r2SCAN+D3(BJ) gives Bi₂NbO₈Ta in C2 a hole mass (harmonic mean over directions) of 0.705 m_e and a highest zone-centre vibration of the computed cell of 767.1 cm⁻¹.